Crystal  Symmetry  Case  Method  Remark  Result
polar orthorhombic (Pca21) Hf0.5Zr0.5O2 with Ba on 3.12% of the cation sites and compensating vacancies on 1.56% of the O sites  -  (001) film, ε_xx = ε_yy = 0%, single SQS cell (Zr16Hf15BaO63)  DFT (LDA)  not checked against measurements  a-axis lattice parameter 5.217 Å; lattice parameter b 4.999 Å; unit-cell dimension along the c axis 5.040 Å
the gas-phase reaction ZrCp2Me2 → ZrCp2Me + Me  -  -  ωB97M-V//PBE0-D3(BJ)  not checked against measurements  reaction enthalpy for bond cleavage at 298 K 261.9 kJ mol⁻¹; reaction Gibbs energy, Δ_rG, at T = 298 K and p = 1 bar 209 kJ mol⁻¹; reaction Gibbs energy, Δ_rG, at T = 500 K and p = 1 bar 174 kJ mol⁻¹; reaction Gibbs energy, Δ_rG, at T = 700 K and p = 1 bar 140 kJ mol⁻¹
clean Si(001)-(2×1) surface  -  reaction SiH2(g) → SiH2* (addition to dangling bonds; the Si atom bridges the two sites) at neighbouring atoms of two dimers in one row (bare Si and bare Si), surface cell area 2.36 nm²  r2SCAN+rVV10  a structure isn't fully relaxed; one of the step's bonds has already formed  change in zero-point energy on adsorption, before reaction 0.16 eV
beta-Si3N4  P63/m  Sb dopant on a N site, N site surrounded by 3 Si atoms averaging 1.74 Å away, m_tot(q = +1) = 1 μB, m_tot(q = 0) = 0 μB  DFT-r2SCAN  it has rearranged away from the named sites; one charge is never the lowest (negative U); such values missed their lab check  luminescence band width at 0 K for capture of an electron by the defect with charge +1 0.56 eV
clean RuAl(110)  -  C atom (bonded to H and 2 C, and to Ru of the surface) of intact adsorbed Ru(EtCp)2, adsorbate coverage of 1.00 per nm²  r2SCAN ΔSCF on r2SCAN+rVV10 geometries  its lab check passed, but had no case like this; partly dissociated, with a bond stretched by over 18%; at best metastable, as a reacted form is lower  binding energy of the C 1s photoemission line (zero at the Fermi level, calibrated using one measured line) 284.42 eV
F atom elimination from S2F2 upon gas-phase electron capture to leave the SSF⁻ anion  -  parent molecule: disulfur difluoride  B2GP-PLYP-D3(BJ)//ωB97X-D3(BJ)  not checked against measurements  thermodynamic threshold (T = 0 K) 1.11 eV
3C-SiC  F-43m  B on Si's site, 3C polytype, charge 0, spin 1/2, about C3v symmetry, nucleus: Si with 4 C at 1.86 to 1.90 Å, 1.86 Å from the atom with the most spin, mean of 3 alike  DFT-HSE06  -  integrated spin magnetization in the atom's Voronoi volume 0.006 electrons; N_s↑ − N_s↓ in the atom's PAW sphere -0.003 electrons; atomic p spin population ρ_p (PAW sphere) -0.007 electrons; d-projected spin magnetization within the atom's PAW sphere 0.010 electrons
the transition state of the gas-phase reaction Si(CH3)3(N(CH3)2) + SiH3NHSiH3 → Si(CH3)3(N(SiH3)2) + HN(CH3)2  -  singlet path; second reactant: a molecular model of an imide bridge; surface modeled: silicon nitride  ωB97X-D3(BJ)  -  breaking silicon–nitrogen bond distance 1.94 Å; Mayer bond order of the breaking Si–N bond 0.71; breaking hydrogen–nitrogen bond distance 1.84 Å; Mayer bond order of the breaking H–N bond 0.09; forming Si–N bond length 2.33 Å; BO_Mayer(Si–N) of the forming bond 0.41
surface reaction CH3CH2CH2C_ads → CH3CH2CHC_ads + H_ads on Al3Sc(111), Al/Sc termination  -  -  RPBE//rev-vdW-DF2  not checked against measurements  energy change of the surface reaction, each species adsorbed on its own -0.26 eV
the second intermediate in the aqueous cleavage of the Si-N bond of Si(OH)F2-NHSiH3 (a cluster model of silicon nitride) by HF with H3O⁺  -  3 further explicit waters, etchant at 1 mol/L, its parts already together, associative path; at this point: adduct  ωB97M-V/SMD//B3LYP-D4  -  Si–N(leaving group) Wiberg bond index 0.44; intrinsic atomic orbital (IAO) charge on the Si center 2.00 e; IAO partial charge of the leaving nitrogen atom -0.94 e
polar orthorhombic (Pca21) Hf0.5Zr0.5O2 with Sc on 12.5% of the cation sites and compensating vacancies on 3.12% of the O sites  -  film orientation (111), biaxial strain +2%, alloy model: one Hf14Zr14Sc4O62 SQS, domain state: single, tensor axes: 1 = long axis, 3 = P direction from the fluorite reference  DFT-PBEsol  not checked against measurements; the polar phase is strongly distorted  elastic constant C44 37 GPa; elastic constant C55 23 GPa; elastic constant C66 50 GPa
CH3CH2C(C)(O)CHCC* → CH3CH2C(C)O* + CHCC* on Ru(10-15)  -  -  rev-vdW-DF2  -  carbon–carbon distance in the transition structure (bond being broken) 2.24 Å; absolute value of the transition-state imaginary frequency, frozen slab 488 cm^-1; net QTAIM charge on the adsorbate in the transition state -1.60 e; ΔZPE‡ (forward) -0.09 eV
O3 W1  P21/c  F interstitial  DFT-r2SCAN  -  shortest F–W separation, defect charge +2 2.03 Å; shortest F–W separation, defect charge +1 2.08 Å; shortest F–W separation, defect charge -1 1.94 Å
amorphous InGaZnO_x (In/Ga/Zn molar ratio 1/3/2)  -  O atom (bonded to 2 Ga and 1 Zn; 3.58 Å from the defect) at interstitial H (charge +1; as a hydroxyl; nearest metals Ga at 2.4 Å, Ga at 2.5 Å, Ga at 2.5 Å, Ga at 2.7 Å and In at 3.2 Å)  LAK on r2SCAN geometries  such values missed their lab check; a learned potential made the glass  NQCC C_Q for ¹⁷O 4.99 MHz
Zn-Hf co-doped wurtzite GaN with 4.17% Zn and 4.17% Hf on the cation sites  -  zero pressure, one Ga44Zn2Hf2N48 SQS  DFT-r2SCAN  the same calculation in HSE06 missed its lab check  theoretical band gap (counting any defect levels) 2.20 eV
gas-phase reaction cyclo[C(CH(CH3)2)CH2CH2CH(CH3)CH2CH] → cyclo[C(CH(CH3)2)CHCH2CH(CH3)CHCH] + H2  -  -  transition-state theory on PBE0-D3(BJ) with Lindemann falloff  the same calculation in ωB97M-V missed its lab check on main-group rates  common logarithm of the gas-phase rate coefficient in s⁻¹ at 300 °C, N2 pressure 100 Pa -9.8